At the TASK on r2SCAN geometries level, InGaZnO₄ (R3m) containing 3.1×10²¹ cm⁻³ of Br_O defects (6.25% of O sites) (Ga and Zn each in their own layers, supercell of neutral dopants, 3m dopant site with 1 Ga and 3 Zn nearest neighbors, lattice constants from undoped r2SCAN, SOC not included) (remark: not checked against measurements; the structure may be peculiar to so small a cell) shows an EF − EC (rigid-band approximation, undoped host at the same electron concentration) of 1.899 eV and a rigid-band DOS at EF of the host at the same n-type carrier concentration of 3.3e+21 per eV per cm³.